{"formula": "orthorhombic Y2TeS2", "sg": "Immm", "xc": "r²SCAN", "r2SCAN Boltzmann-transport lattice thermal conductivity κl along the best-conducting direction at 300 K [W/mK]": 6.10}
{"formula": "tetragonal ZnCuAgSiSe4", "sg": "I-4", "xc": "r²SCAN", "r2SCAN Boltzmann-transport lattice thermal conductivity κl along the best-conducting direction at 300 K [W/mK]": 1.64}